{"compound": "hafnium silicate", "space_group": "I4_1/amd", "system": "Al on the Si site complexed with Al on the Si site (Al(Si)–Al(Si)), charge -1, spin 1/2, about Cs symmetry, nucleus: Hf with 8 O at 2.09 to 2.33 Å, 2.33 Å from the atom with the most spin", "method": "PBEsol on HSE06 geometries", "remark": "this charge is never the stable one", "net spin on the atom (in its Voronoi cell) [electrons]": -0.007}
{"compound": "monoclinic ZrO2", "space_group": "P21/c", "system": "Te on O's site, charge +1, spin 1/2, on the O site with 3 Zr at a mean 2.09 Å, about C1 symmetry, nucleus: Zr with 6 O at 2.04 to 2.31 Å and 1 Te at 2.71 Å, 2.71 Å from the atom with the most spin", "method": "PBEsol on HSE06 geometries", "remark": "this charge is never the stable one", "net spin on the atom (in its Voronoi cell) [electrons]": 0.119}
{"compound": "monoclinic hafnium oxide", "space_group": "P2_1/c", "system": "S on the O site complexed with Nb on the Hf site (S(O)–Nb(Hf)), charge 0, spin 1/2, on the O site with 3 Hf at a mean 2.08 Å, about C1 symmetry, nucleus: Hf with 6 O at 2.04 to 2.34 Å and 1 S at 2.38 Å, 4.41 Å from the atom with the most spin", "method": "DD-PBE0 on HSE06 geometries", "net spin on the atom (in its Voronoi cell) [electrons]": 0.009}
{"compound": "HfZrO4", "space_group": "Pc", "system": "La on Hf's site next to interstitial H, polar orthorhombic phase, Hf and Zr in alternate (001) planes, charge +1, spin 1/2, about C1 symmetry, nucleus: Hf with 7 O at 2.03 to 2.25 Å, 2.09 Å from the atom with the most spin", "method": "hybrid DFT (HSE06)", "remark": "a lower, rearranged state exists", "net spin on the atom (in its Voronoi cell) [electrons]": -0.013, "net s spin on the atom (in its PAW sphere) [electrons]": -0.001, "net d spin on the atom (in its PAW sphere) [electrons]": -0.012}
{"compound": "4H-SiC", "space_group": "P63mc", "system": "As on Si's site next to F on C's site, 4H polytype, charge +1, spin 1/2, on the hexagonal site of Si and the quasi-cubic site of C, about C1 symmetry, nucleus: Si with 4 C at 1.88 to 1.90 Å, 2.96 Å from the atom with the most spin", "method": "PBEsol on HSE06 geometries", "net spin on the atom (in its Voronoi cell) [electrons]": 0.026}
{"compound": "diamond cubic Si", "space_group": "Fd-3m", "system": "Se on Si's site next to Se on Si's site, charge +1, spin 1/2, about D3d symmetry, nucleus: Si with 4 Si at 2.35 to 2.36 Å, 4.45 Å from the atom with the most spin, mean of 6 alike", "method": "DD-PBE0 on HSE06 geometries", "remark": "probably depends on the cell's size; sensitive to the k-mesh", "net spin on the atom (in its Voronoi cell) [electrons]": 0.002}
{"compound": "low quartz (silica)", "system": "Hf on the Si site complexed with Hf on the Si site (Hf(Si)–Hf(Si)), charge -1, spin 1/2, about C1 symmetry, nucleus: Hf with 4 O at 1.93 to 1.96 Å, part of the defect, 3.04 Å from the atom with the most spin", "method": "DD-PBE0 on HSE06 geometries", "net spin on the atom (in its Voronoi cell) [electrons]": 0.250}
{"compound": "β-silicon nitride", "space_group": "P6_3/m", "system": "Nb on the Si site (Nb(Si)), charge -1, spin 1, about Cs symmetry, nucleus: Nb with 5 N at 1.96 to 2.60 Å, part of the defect and with the most spin", "method": "r²SCAN on HSE06 geometries", "net spin on the atom (in its Voronoi cell) [electrons]": 1.346}
{"compound": "w-aluminum nitride", "system": "Zr on the Al site complexed with Ti on the Al site (Zr(Al)–Ti(Al)), charge +1, spin 1/2, about Cs symmetry, nucleus: Zr with 5 N at 2.03 to 2.87 Å, part of the defect, 3.12 Å from the atom with the most spin", "method": "DD-PBE0 on HSE06 geometries", "net spin on the atom (in its Voronoi cell) [electrons]": 0.045}
{"compound": "zinc blende Si0.5Ge0.5", "system": "Mn on the Si site (Mn(Si)), an ordered alloy, charge +1, spin 1, about Td symmetry, nucleus: Si with 4 Ge at 2.40 Å, 6.79 Å from the atom with the most spin, mean of 12 alike", "method": "PBEsol on HSE06 geometries", "remark": "may be spin-contaminated", "net spin on the atom (in its Voronoi cell) [electrons]": -0.004}
{"compound": "cubic yttrium oxide", "system": "Si on the Y site (Si(Y)), charge +2, spin 1/2, on the Y site with 6 O at a mean 2.28 Å, about C1 symmetry, nucleus: Y with 6 O at 2.21 to 2.53 Å, 2.34 Å from the atom with the most spin", "method": "PBEsol on HSE06 geometries", "net spin on the atom (in its Voronoi cell) [electrons]": -0.005}
{"compound": "zinc blende gallium arsenide", "space_group": "F-43m", "system": "Ga vacancy complexed with B on the Ga site (V(Ga)–B(Ga)), charge 0, spin 3/2, about Cs symmetry, nucleus: Ga with 4 As at 2.44 to 2.49 Å, 2.49 Å from the atom with the most spin, mean of 2 alike", "method": "r²SCAN on HSE06 geometries", "remark": "the ground state is unsure", "net spin on the atom (in its Voronoi cell) [electrons]": 0.013}
{"compound": "IGZO", "space_group": "P2/m", "system": "Zn vacancy complexed with W on the In site (V(Zn)–W(In)), Ga and Zn ordered in rows, charge 0, spin 1/2, on the In site with 6 O at a mean 2.19 Å, about C1 symmetry, nucleus: W with 7 O at 1.87 to 2.60 Å, part of the defect and with the most spin", "method": "hybrid DFT (HSE06)", "remark": "sensitive to the k-mesh", "net spin on the atom (in its Voronoi cell) [electrons]": 0.757, "net s spin on the atom (in its PAW sphere) [electrons]": 0.045, "net p spin on the atom (in its PAW sphere) [electrons]": 0.002, "net d spin on the atom (in its PAW sphere) [electrons]": 0.743}
{"compound": "C", "space_group": "Fd-3m", "system": "Al on C's site next to Sn on C's site, charge 0, spin 1/2, about Cs symmetry, nucleus: C with 3 C at 1.47 to 1.53 Å and 1 Al at 1.81 Å, 2.21 Å from the atom with the most spin", "method": "r²SCAN on HSE06 geometries", "net spin on the atom (in its Voronoi cell) [electrons]": 0.328}
{"compound": "rutile SnO2", "space_group": "P42/mnm", "system": "Mn on Sn's site, charge +1, spin 2, about C2v symmetry, nucleus: Sn with 6 O at 2.05 to 2.11 Å, 3.7 Å from the atom with the most spin, mean of 4 alike", "method": "hybrid DFT (HSE06)", "net spin on the atom (in its Voronoi cell) [electrons]": 0.001, "net s spin on the atom (in its PAW sphere) [electrons]": 0.001}
{"compound": "diamond-cubic germanium", "space_group": "Fd-3m", "system": "C at an interstitial site (C(i)), at the measured lattice, charge +1, spin 1/2, about C2v symmetry, nucleus: Ge with 4 Ge at 2.43 to 2.45 Å, 7.04 Å from the atom with the most spin, mean of 4 alike", "method": "PBEsol on HSE06 geometries", "net spin on the atom (in its Voronoi cell) [electrons]": 0.005}
{"compound": "hexagonal lanthanum oxide", "system": "Ge on the La site complexed with F on the O site (Ge(La)–F(O)), charge +1, spin 1/2, on the O site with 6 La at a mean 2.73 Å, about Cs symmetry, nucleus: La with 7 O at 2.36 to 2.78 Å, 3.92 Å from the atom with the most spin, mean of 2 alike", "method": "r²SCAN on HSE06 geometries", "remark": "this charge is never the stable one", "net spin on the atom (in its Voronoi cell) [electrons]": 0.005}
{"compound": "h-boron nitride", "space_group": "P6_3/mmc", "system": "Be on the B site complexed with Al on the B site (Be(B)–Al(B)), at the measured lattice, charge 0, spin 1/2, about C1 symmetry, nucleus: Al with 4 N at 1.75 to 2.03 Å, part of the defect, 1.79 Å from the atom with the most spin", "method": "DD-PBE0 on HSE06 geometries", "net spin on the atom (in its Voronoi cell) [electrons]": 0.008}
{"compound": "sapphire (alumina)", "system": "O self-interstitial complexed with Y on the Al site (O(i)–Y(Al)), charge +2, spin 1, about C1 symmetry, nucleus: Y with 8 O at 2.07 to 2.96 Å, part of the defect, 4.21 Å from the atom with the most spin", "method": "PBEsol on HSE06 geometries", "net spin on the atom (in its Voronoi cell) [electrons]": 0.008}
{"compound": "wurtzite gallium nitride", "system": "F on the N site complexed with Ca on the Ga site (F(N)–Ca(Ga)), charge 0, spin 1/2, about C1 symmetry, nucleus: F with 2 Ga at 1.96 to 1.98 Å and 1 Ca at 2.18 Å, part of the defect, 2.65 Å from the atom with the most spin", "method": "PBEsol on HSE06 geometries", "remark": "this charge is never the stable one", "net spin on the atom (in its Voronoi cell) [electrons]": 0.101}
{"compound": "zinc blende gallium phosphide", "space_group": "F-43m", "system": "H at an interstitial site complexed with a Ga vacancy (H(i)–V(Ga)), charge 0, spin 1, about C3v symmetry, nucleus: P with 4 Ga at 2.36 to 2.38 Å, 3.91 Å from the atom with the most spin, mean of 6 alike", "method": "PBEsol on HSE06 geometries", "net spin on the atom (in its Voronoi cell) [electrons]": 0.044}